Simulation summary

Formula & Case & Functional & Remark & Bader charge of Hf (ground state) [e] & Bader charge of Hf (with the core hole, counting its charge) [e] \\
\hline
a-HfO$_2$ with OH coverage of 6.7 nm⁻² & surface Hf atom (bonded to 5 O, and to O and Cl of the adsorbate; 3.0 Å below the adsorbate-free surface's top heavy atom) beside reacted SOCl2 (split into ClO2S (with O from the slab, on Hf) and Cl (on Hf)), adsorption density 0.84 nm⁻² & r2SCAN on r2SCAN+rVV10 geometries & one small patch, and a learned potential made the glass; other products may be lower & 2.66 & 2.78 \\